Au$_5$Sr in #191, +1.5% axial strain along [0001] at fixed cross-section / PET-OMat-S (machine-learned potential) / energy relative to the unstrained structure: 1.881 meV per atom / σ (uniaxial, tension positive): 1.816 GPa
Ga$_2$Ta$_3$ in #127, under biaxial strain of +1% in the (110) plane / PET-OMat-S (machine-learned potential) / energy relative to the unstrained structure: 3.391 meV per atom / average in-plane stress (tensile positive): 3.171 GPa
NOTa in #12, under uniaxial strain of +2.25% in the [010] direction / DFT-PBEsol / energy relative to the unstrained structure: 6.309 meV per atom / σ (uniaxial, tension positive): 6.886 GPa
Mo$_7$W in #10, under biaxial strain of -1.2% in the (100) plane / PET-MAD-S 1.6 (machine-learned potential) / energy relative to the unstrained structure: 5.152 meV per atom / average in-plane stress (tensile positive): -4.232 GPa
Pb2FeNbO6 in P4/mmm, -0.8% uniaxial strain along [001] / PET-OMat-S (machine-learned potential) / energy relative to the unstrained structure: 0.529 meV per atom / σ (uniaxial, tension positive): -1.546 GPa
AgPb$_{4}$O$_{4}$Cl in P4/n, (001)-plane biaxial strain: -2.25% / rev-vdW-DF2 / energy relative to the unstrained structure: 4.826 meV per atom / average in-plane stress (tensile positive): -1.433 GPa
Al$_7$Co in #10, (001)-plane biaxial strain: +3%, cell clamped out of plane / EAM (force field) / energy relative to the unstrained structure: 18.73 meV per atom / average in-plane stress (tensile positive): 5.641 GPa
h-BN in P63/mmc, -3% biaxial strain in the (0001) plane / r²SCAN+rVV10 / energy relative to the unstrained structure: 61.59 meV per atom / average in-plane stress (tensile positive): -39.54 GPa
BrCl$_2$Cs$_3$ in #71, under uniaxial strain of -3.6% in the [100] direction / vdW-DF-cx / energy relative to the unstrained structure: 1.876 meV per atom / σ (uniaxial, tension positive): -0.372 GPa
InGa3Al2N6 in Pm, +2% uniaxial strain along [010] / DFT-r2SCAN / energy relative to the unstrained structure: 3.772 meV per atom / σ (uniaxial, tension positive): 5.251 GPa
Ag$_2$Cu$_3$ in #166, +2.25% [1$\bar{1}$00]/[0001] shear strain / EAM (force field) / energy relative to the unstrained structure: 0.698 meV per atom / shearing stress (τ): 0.681 GPa
GeSi$_{11}$ in #25, under uniaxial strain of +3% in the [010] direction / DFT (LDA) / energy relative to the unstrained structure: 8.510 meV per atom / σ (uniaxial, tension positive): 4.487 GPa